Calculated properties

amorphous In-Ga-Zn oxide (In:Ga:Zn = 1:3:2), Ga atom (neighbours O at 1.82, 1.84 and 1.88 Å; nearest metal Ga at 2.85 Å; 1.9 Å from the defect) with the most spin in its sphere at an O vacancy (charge +1; the missing O was bonded to 3 Ga; nearest metals Ga at 1.7 Å, Ga at 1.9 Å, Ga at 2.2 Å, Ga at 3.4 Å and Ga at 3.5 Å) / LAK on r²SCAN geometries (remark: not checked against measurements; a learned potential made the glass; the isotropic part lacks core polarization; this form is never the stable one in HSE06) / ⁶⁹Ga Fermi-contact hyperfine constant 1485 MHz / smallest-magnitude principal component of the ⁶⁹Ga HFC tensor 1415 MHz / intermediate-magnitude principal value of the ⁶⁹Ga hyperfine tensor 1419 MHz / ⁶⁹Ga hyperfine principal value (largest in magnitude) 1622 MHz
gallium zinc oxide (amorphous, 5 Ga per 1 Zn), Ga atom (neighbours O at 1.79, 1.83, 1.89 and 1.89 Å; nearest metal Ga at 3.00 Å; 4.53 Å from the defect) at an O vacancy holding one H (charge 0; as H on metal; the missing O was bonded to 2 Ga and 1 Zn; nearest metals Ga at 1.8 Å, Ga at 2.0 Å, Zn at 2.4 Å, Ga at 3.1 Å and Ga at 3.1 Å) / r²SCAN (remark: not checked against measurements; a learned potential made the glass; this method's Ga and In couplings were 30 to 70% too small in two measured radicals; the isotropic part lacks core polarization; this form is never the stable one in HSE06) / ⁶⁹Ga Fermi-contact hyperfine constant 57.8 MHz / smallest-magnitude principal component of the ⁶⁹Ga HFC tensor 54.0 MHz / intermediate-magnitude principal value of the ⁶⁹Ga hyperfine tensor 54.8 MHz / ⁶⁹Ga hyperfine principal value (largest in magnitude) 64.7 MHz
amorphous Ga2O3, Ga atom (neighbours O at 1.82, 1.86 and 1.93 Å; nearest metal Ga at 2.78 Å; 1.76 Å from the defect) with the most spin in its sphere at an O vacancy (charge +1; the missing O was bonded to 2 Ga; nearest metals Ga at 1.8 Å, Ga at 1.9 Å, Ga at 2.6 Å, Ga at 3.6 Å and Ga at 3.6 Å) / LAK on r²SCAN geometries (remark: not checked against measurements; a learned potential made the glass; the structure isn't a minimum in HSE06; the isotropic part lacks core polarization; this form is never the stable one in HSE06) / ⁶⁹Ga Fermi-contact hyperfine constant 2097 MHz / smallest-magnitude principal component of the ⁶⁹Ga HFC tensor 2017 MHz / intermediate-magnitude principal value of the ⁶⁹Ga hyperfine tensor 2018 MHz / ⁶⁹Ga hyperfine principal value (largest in magnitude) 2255 MHz
a-InGaZnO (In:Ga:Zn = 5:1:6), Ga atom (neighbours O at 1.78, 1.84, 1.84 and 1.90 Å; nearest metal Zn at 2.82 Å; 3.33 Å from the defect) at interstitial H (charge 0; as H on metal; nearest metals Zn at 1.7 Å, Zn at 1.7 Å, In at 3.0 Å, Ga at 3.3 Å and Zn at 3.7 Å) / HSE06 on r²SCAN geometries (remark: a learned potential made the glass; the structure isn't a minimum in HSE06; this method's Ga and In couplings were 30 to 70% too small in two measured radicals; the isotropic part lacks core polarization; this form is never the stable one in HSE06) / ⁶⁹Ga Fermi-contact hyperfine constant -15.7 MHz / smallest-magnitude principal component of the ⁶⁹Ga HFC tensor -15.2 MHz / intermediate-magnitude principal value of the ⁶⁹Ga hyperfine tensor -15.4 MHz / ⁶⁹Ga hyperfine principal value (largest in magnitude) -16.3 MHz
amorphous In-Ga oxide (In:Ga = 1:5), Ga atom (neighbours O at 1.86, 1.87, 1.88 and 1.92 Å; nearest metal Ga at 3.01 Å; 2.22 Å from the defect) at an O vacancy (charge +1; the missing O was bonded to 1 In and 3 Ga; nearest metals Ga at 1.9 Å, Ga at 2.2 Å, Ga at 2.3 Å, In at 2.5 Å and Ga at 3.4 Å) / LAK on r²SCAN geometries (remark: not checked against measurements; a learned potential made the glass; the isotropic part lacks core polarization; this form is never the stable one in HSE06) / ⁶⁹Ga Fermi-contact hyperfine constant 164 MHz / smallest-magnitude principal component of the ⁶⁹Ga HFC tensor 155 MHz / intermediate-magnitude principal value of the ⁶⁹Ga hyperfine tensor 156 MHz / ⁶⁹Ga hyperfine principal value (largest in magnitude) 182 MHz
indium gallium oxide (amorphous, 2 In per 1 Ga), Ga atom (neighbours O at 1.83, 1.84 and 1.86 Å; nearest metal Ga at 3.20 Å; 1.77 Å from the defect) with the most spin in its sphere at an O vacancy (charge +1; the missing O was bonded to 1 In and 2 Ga; nearest metals Ga at 1.8 Å, Ga at 2.1 Å, In at 2.3 Å, In at 3.1 Å and In at 3.5 Å) / r²SCAN (remark: not checked against measurements; a learned potential made the glass; it may ionize in a larger cell; this method's Ga and In couplings were 30 to 70% too small in two measured radicals; the isotropic part lacks core polarization; this form is never the stable one in HSE06) / ⁶⁹Ga Fermi-contact hyperfine constant 1500 MHz / smallest-magnitude principal component of the ⁶⁹Ga HFC tensor 1441 MHz / intermediate-magnitude principal value of the ⁶⁹Ga hyperfine tensor 1445 MHz / ⁶⁹Ga hyperfine principal value (largest in magnitude) 1613 MHz
a-InGaZnO (In:Ga:Zn = 1:1:2), Ga atom (neighbours O at 1.88, 1.93, 1.93 and 2.07 Å; nearest metal Zn at 2.81 Å; 1.76 Å from the defect) at an O vacancy (charge +1; the missing O was bonded to 2 Ga and 1 Zn; nearest metals Ga at 1.5 Å, Ga at 1.8 Å, Zn at 2.0 Å, In at 3.2 Å and Zn at 3.2 Å) / r²SCAN (remark: not checked against measurements; a learned potential made the glass; the structure isn't a minimum in HSE06; this method's Ga and In couplings were 30 to 70% too small in two measured radicals; the isotropic part lacks core polarization; this form is never the stable one in HSE06) / ⁶⁹Ga Fermi-contact hyperfine constant 382 MHz / smallest-magnitude principal component of the ⁶⁹Ga HFC tensor 345 MHz / intermediate-magnitude principal value of the ⁶⁹Ga hyperfine tensor 347 MHz / ⁶⁹Ga hyperfine principal value (largest in magnitude) 454 MHz
gallium zinc oxide (amorphous, 1 Ga per 1 Zn), Ga atom (neighbours O at 1.83, 1.86, 1.86 and 1.87 Å; nearest metal Zn at 2.90 Å; 2.58 Å from the defect) at interstitial H (charge 0; as H on metal; nearest metals Zn at 1.7 Å, Zn at 2.4 Å, Ga at 2.6 Å, Zn at 2.9 Å and Ga at 3.0 Å) / LAK on r²SCAN geometries (remark: a learned potential made the glass; the isotropic part lacks core polarization; this form is never the stable one in HSE06) / ⁶⁹Ga Fermi-contact hyperfine constant -21.6 MHz / smallest-magnitude principal component of the ⁶⁹Ga HFC tensor -21.1 MHz / intermediate-magnitude principal value of the ⁶⁹Ga hyperfine tensor -21.6 MHz / ⁶⁹Ga hyperfine principal value (largest in magnitude) -22.1 MHz
a-InGaZnO (In:Ga:Zn = 1:3:6), Ga atom (neighbours O at 1.82, 1.86, 1.88 and 1.91 Å; nearest metal Ga at 2.97 Å; 5.14 Å from the defect) at an O vacancy holding one H (charge 0; as H on metal; the missing O was bonded to 2 Ga and 2 Zn; nearest metals Zn at 1.8 Å, Zn at 2.2 Å, Ga at 2.7 Å, Ga at 3.1 Å and Ga at 3.4 Å) / HSE06 on r²SCAN geometries (remark: not checked against measurements; a learned potential made the glass; this method's Ga and In couplings were 30 to 70% too small in two measured radicals; the isotropic part lacks core polarization; this form is never the stable one in HSE06) / ⁶⁹Ga Fermi-contact hyperfine constant 30.1 MHz / smallest-magnitude principal component of the ⁶⁹Ga HFC tensor 28.3 MHz / intermediate-magnitude principal value of the ⁶⁹Ga hyperfine tensor 28.6 MHz / ⁶⁹Ga hyperfine principal value (largest in magnitude) 33.4 MHz
a-InGaZnO (In:Ga:Zn = 2:3:1), Ga atom (neighbours O at 1.81, 1.82 and 1.83 Å; nearest metal Ga at 2.75 Å; 1.76 Å from the defect) at an O vacancy (charge +1; the missing O was bonded to 2 Ga and 1 Zn; nearest metals Ga at 1.8 Å, Ga at 1.8 Å, Zn at 2.7 Å, Ga at 3.5 Å and Zn at 3.5 Å) / HSE06 on r²SCAN geometries (remark: not checked against measurements; a learned potential made the glass; this method's Ga and In couplings were 30 to 70% too small in two measured radicals; the isotropic part lacks core polarization; this form is never the stable one in HSE06) / ⁶⁹Ga Fermi-contact hyperfine constant 645 MHz / smallest-magnitude principal component of the ⁶⁹Ga HFC tensor 587 MHz / intermediate-magnitude principal value of the ⁶⁹Ga hyperfine tensor 592 MHz / ⁶⁹Ga hyperfine principal value (largest in magnitude) 754 MHz
indium gallium oxide (amorphous, 3 In per 1 Ga), Ga atom (neighbours O at 1.85, 1.86 and 1.92 Å; nearest metal In at 3.16 Å; 1.8 Å from the defect) with the most spin in its sphere at an O vacancy (charge +1; the missing O was bonded to 2 In and 1 Ga; nearest metals Ga at 1.8 Å, In at 2.5 Å, In at 2.6 Å, Ga at 2.9 Å and In at 3.6 Å) / HSE06 on r²SCAN geometries (remark: not checked against measurements; a learned potential made the glass; it may ionize in a larger cell; this method's Ga and In couplings were 30 to 70% too small in two measured radicals; the isotropic part lacks core polarization; this form is never the stable one in HSE06) / ⁶⁹Ga Fermi-contact hyperfine constant 2264 MHz / smallest-magnitude principal component of the ⁶⁹Ga HFC tensor 2192 MHz / intermediate-magnitude principal value of the ⁶⁹Ga hyperfine tensor 2193 MHz / ⁶⁹Ga hyperfine principal value (largest in magnitude) 2408 MHz
indium gallium oxide (amorphous, 1 In per 1 Ga), Ga atom (neighbours O at 1.86, 1.87, 1.88 and 1.94 Å; nearest metal Ga at 2.81 Å; 1.96 Å from the defect) at an O vacancy (charge +1; the missing O was bonded to 1 In and 2 Ga; nearest metals Ga at 1.9 Å, Ga at 2.0 Å, In at 2.5 Å, In at 2.9 Å and Ga at 3.2 Å) / r²SCAN (remark: not checked against measurements; a learned potential made the glass; it may ionize in a larger cell; this method's Ga and In couplings were 30 to 70% too small in two measured radicals; the isotropic part lacks core polarization; this form is never the stable one in HSE06) / ⁶⁹Ga Fermi-contact hyperfine constant 233 MHz / smallest-magnitude principal component of the ⁶⁹Ga HFC tensor 210 MHz / intermediate-magnitude principal value of the ⁶⁹Ga hyperfine tensor 215 MHz / ⁶⁹Ga hyperfine principal value (largest in magnitude) 274 MHz
indium gallium oxide (amorphous, 1 In per 2 Ga), metal with the most spin at an O vacancy (charge +1) / LAK on r²SCAN geometries (remark: not checked against measurements; a learned potential made the glass; the isotropic part lacks core polarization; such forms are almost never the stable ones; some sites may ionize in a larger cell) / isotropic ⁶⁹Ga hyperfine coupling (highest of 19 sites where that is Ga) 4059 MHz / scatter (1σ) of the isotropic ⁶⁹Ga hyperfine coupling (over 19 sites where that is Ga) 857 MHz
amorphous In-Ga-Zn oxide (In:Ga:Zn = 1:4:1), Ga atom (neighbours O at 1.84, 1.87 and 1.87 Å; nearest metal In at 3.03 Å; 1.81 Å from the defect) with the most spin in its sphere at an O vacancy (charge +1; the missing O was bonded to 2 Ga and 1 Zn; nearest metals Ga at 1.8 Å, Ga at 1.9 Å, Zn at 2.2 Å, Zn at 3.6 Å and Zn at 3.7 Å) / r²SCAN (remark: not checked against measurements; a learned potential made the glass; this method's Ga and In couplings were 30 to 70% too small in two measured radicals; the isotropic part lacks core polarization; this form is never the stable one in HSE06) / ⁶⁹Ga Fermi-contact hyperfine constant 1345 MHz / smallest-magnitude principal component of the ⁶⁹Ga HFC tensor 1288 MHz / intermediate-magnitude principal value of the ⁶⁹Ga hyperfine tensor 1292 MHz / ⁶⁹Ga hyperfine principal value (largest in magnitude) 1456 MHz
InGaZnO4 in the amorphous phase, Ga atom (neighbours O at 1.82, 1.85, 1.86 and 1.88 Å; nearest metal Ga at 2.85 Å; 4.36 Å from the defect) at an O vacancy (charge +1; the missing O was bonded to 1 In, 1 Ga and 1 Zn; nearest metals Ga at 1.8 Å, In at 2.1 Å, Zn at 2.7 Å, Zn at 3.0 Å and Ga at 3.4 Å) / r²SCAN (remark: not checked against measurements; a learned potential made the glass; this method's Ga and In couplings were 30 to 70% too small in two measured radicals; the isotropic part lacks core polarization; this form is never the stable one in HSE06) / ⁶⁹Ga Fermi-contact hyperfine constant 83.4 MHz / smallest-magnitude principal component of the ⁶⁹Ga HFC tensor 79.4 MHz / intermediate-magnitude principal value of the ⁶⁹Ga hyperfine tensor 80.2 MHz / ⁶⁹Ga hyperfine principal value (largest in magnitude) 90.8 MHz
a-InGaZnO (In:Ga:Zn = 1:2:1), Ga atom (neighbours O at 1.82, 1.83 and 1.84 Å; nearest metal Zn at 2.79 Å; 1.87 Å from the defect) with the most spin in its sphere at an O vacancy (charge +1; the missing O was bonded to 1 In, 2 Ga and 1 Zn; nearest metals Ga at 1.9 Å, Zn at 2.0 Å, In at 2.3 Å, Ga at 2.5 Å and Ga at 3.1 Å) / LAK on r²SCAN geometries (remark: not checked against measurements; a learned potential made the glass; the isotropic part lacks core polarization; this form is never the stable one in HSE06) / ⁶⁹Ga Fermi-contact hyperfine constant 739 MHz / smallest-magnitude principal component of the ⁶⁹Ga HFC tensor 689 MHz / intermediate-magnitude principal value of the ⁶⁹Ga hyperfine tensor 690 MHz / ⁶⁹Ga hyperfine principal value (largest in magnitude) 839 MHz
gallium zinc oxide (amorphous, 2 Ga per 1 Zn), Ga atom (neighbours O at 1.79, 1.89, 1.89 and 1.89 Å; nearest metal Ga at 2.84 Å; 4.25 Å from the defect) at an O vacancy (charge +1; the missing O was bonded to 3 Ga; nearest metals Ga at 1.8 Å, Ga at 1.9 Å, Ga at 2.7 Å, Ga at 3.4 Å and Zn at 3.4 Å) / HSE06 on r²SCAN geometries (remark: not checked against measurements; a learned potential made the glass; this method's Ga and In couplings were 30 to 70% too small in two measured radicals; the isotropic part lacks core polarization; this form is never the stable one in HSE06) / ⁶⁹Ga Fermi-contact hyperfine constant 81.0 MHz / smallest-magnitude principal component of the ⁶⁹Ga HFC tensor 78.0 MHz / intermediate-magnitude principal value of the ⁶⁹Ga hyperfine tensor 79.0 MHz / ⁶⁹Ga hyperfine principal value (largest in magnitude) 87.0 MHz
amorphous In-Ga-Zn oxide (In:Ga:Zn = 2:1:1), Ga atom (neighbours O at 1.86, 1.91, 1.95, 1.97 and 2.02 Å; H at 1.90 Å; nearest metal Zn at 2.86 Å; 1.9 Å from the defect) at interstitial H (charge 0; as H on metal; nearest metals Ga at 1.9 Å, Zn at 2.6 Å, Ga at 2.7 Å, Ga at 2.8 Å and In at 2.9 Å) / r²SCAN (remark: a learned potential made the glass; this method's Ga and In couplings were 30 to 70% too small in two measured radicals; the isotropic part lacks core polarization; this form is never the stable one in HSE06) / ⁶⁹Ga Fermi-contact hyperfine constant -226 MHz / smallest-magnitude principal component of the ⁶⁹Ga HFC tensor -203 MHz / intermediate-magnitude principal value of the ⁶⁹Ga hyperfine tensor -237 MHz / ⁶⁹Ga hyperfine principal value (largest in magnitude) -239 MHz
gallium zinc oxide (amorphous, 1 Ga per 2 Zn), Ga atom (neighbours O at 1.85, 1.86 and 1.87 Å; nearest metal Zn at 2.56 Å; 2.63 Å from the defect) with the most spin in its sphere at an O vacancy holding one H (charge 0; as H on metal; the missing O was bonded to 1 Ga and 2 Zn; nearest metals Zn at 1.4 Å, Zn at 2.0 Å, Ga at 2.6 Å, Ga at 3.2 Å and Zn at 3.5 Å) / LAK on r²SCAN geometries (remark: not checked against measurements; a learned potential made the glass; the isotropic part lacks core polarization; this form is never the stable one in HSE06) / ⁶⁹Ga Fermi-contact hyperfine constant 1413 MHz / smallest-magnitude principal component of the ⁶⁹Ga HFC tensor 1339 MHz / intermediate-magnitude principal value of the ⁶⁹Ga hyperfine tensor 1346 MHz / ⁶⁹Ga hyperfine principal value (largest in magnitude) 1554 MHz
gallium zinc oxide (amorphous, 1 Ga per 5 Zn), Ga atom (neighbours O at 1.84, 1.85 and 1.88 Å; nearest metal Zn at 2.83 Å; 1.7 Å from the defect) with the most spin in its sphere at an O vacancy holding one H (charge 0; as H on metal; the missing O was bonded to 1 Ga and 3 Zn; nearest metals Ga at 1.7 Å, Zn at 2.0 Å, Zn at 2.0 Å, Zn at 2.2 Å and Zn at 3.1 Å) / r²SCAN (remark: not checked against measurements; a learned potential made the glass; this method's Ga and In couplings were 30 to 70% too small in two measured radicals; the isotropic part lacks core polarization; this form is never the stable one in HSE06) / ⁶⁹Ga Fermi-contact hyperfine constant 1557 MHz / smallest-magnitude principal component of the ⁶⁹Ga HFC tensor 1491 MHz / intermediate-magnitude principal value of the ⁶⁹Ga hyperfine tensor 1493 MHz / ⁶⁹Ga hyperfine principal value (largest in magnitude) 1686 MHz
a-InGaZnO (In:Ga:Zn = 2:1:2), Ga atom (neighbours O at 1.88, 1.91 and 1.94 Å; nearest metal In at 2.99 Å; 1.81 Å from the defect) with the most spin in its sphere at an O vacancy holding one H (charge 0; as H on metal; the missing O was bonded to 3 In and 1 Ga; nearest metals Ga at 1.8 Å, In at 2.4 Å, In at 2.5 Å, In at 2.6 Å and Ga at 3.4 Å) / r²SCAN (remark: not checked against measurements; a learned potential made the glass; it may ionize in a larger cell; this method's Ga and In couplings were 30 to 70% too small in two measured radicals; the isotropic part lacks core polarization; this form is never the stable one in HSE06) / ⁶⁹Ga Fermi-contact hyperfine constant 3567 MHz / smallest-magnitude principal component of the ⁶⁹Ga HFC tensor 3489 MHz / intermediate-magnitude principal value of the ⁶⁹Ga hyperfine tensor 3490 MHz / ⁶⁹Ga hyperfine principal value (largest in magnitude) 3723 MHz
a-InGaZnO (In:Ga:Zn = 2:2:1), Ga atom (neighbours O at 1.87, 1.88, 1.88 and 1.88 Å; H at 1.92 Å; nearest metal Zn at 3.02 Å; 1.92 Å from the defect) at interstitial H (charge 0; as H on metal; nearest metals Zn at 1.7 Å, Ga at 1.9 Å, In at 2.9 Å, Ga at 3.1 Å and In at 3.1 Å) / HSE06 on r²SCAN geometries (remark: a learned potential made the glass; the structure isn't a minimum in HSE06; this method's Ga and In couplings were 30 to 70% too small in two measured radicals; the isotropic part lacks core polarization; this form is never the stable one in HSE06) / ⁶⁹Ga Fermi-contact hyperfine constant -123 MHz / smallest-magnitude principal component of the ⁶⁹Ga HFC tensor -110 MHz / intermediate-magnitude principal value of the ⁶⁹Ga hyperfine tensor -128 MHz / ⁶⁹Ga hyperfine principal value (largest in magnitude) -132 MHz